Calculated properties

## orthorhombic CsSnClI2 (Pmmm)
PBEsol0 results
computed smallest direct gap: 3.106 eV

## monoclinic HfTi2VO8 (P2), +2% uniaxial strain along [010]
DFT-LDA results
distance from vanadium to the furthest atom in its first coordination sphere: 1.940 Å
mean transverse normal strain: -0.849 %

## Ba2SrCaTi4O12 (I4/mmm), +2% biaxial strain in the (110) plane, other dimensions held
PET-OMat-S (machine-learned potential) results
strain energy Es: 11.23 meV/atom
average in-plane stress (σxx + σyy)/2 (tensile > 0): 6.811 GPa

## YTiO3 (Pm-3m)
SevenNet-l3i5 (machine-learned potential) results
formation energy: -2.96 eV/atom

## tetragonal ordered HgS0.5Te0.5 (P4/mmm), at 3 GPa
r²SCAN results
remark: doubtful: it includes the strain energy of another functional's geometry
H − H(P4/nmm): 36.86 meV/atom

## AgBP2S6, atomically thin sheet, +1.5% biaxial strain in its plane
r2SCAN+rVV10 results
frequency of the lowest Γ-point optical mode (negative values denote imaginary frequencies): 40.32 cm⁻¹

## orthorhombic AuInPCl (Pmn2_1)
PBE+D3(BJ) results
cell length a: 4.087 Å
lattice parameter b: 8.922 Å
unit-cell parameter c: 4.877 Å
D_calc: 7.064 g/cm^3
average nearest-neighbor distance: 2.409 Å

## orthorhombic PrFe2F8 (Fmm2)
PBE+U results
cell volume per atom: 13.5 Å³ per atom